DFT results

Within ωB97X-D3(BJ), gaseous RuCl2(OH) (name: dichloro(hydroxo)ruthenium) (remark: a ground state's spin is unsure) is found to have a shortest center-to-ligand Ru-Cl distance of 2.198 Å, a center-to-ligand d$_{max}$(Ru–Cl) of 2.226 Å, a r(Ru-O) of 1.845 Å, a chlorine–ruthenium–chlorine angle of 112 °, a smallest Cl–Ru–O bond angle of 98 ° and a widest angle at ruthenium between Ru–Cl and Ru–O bonds of 149 °.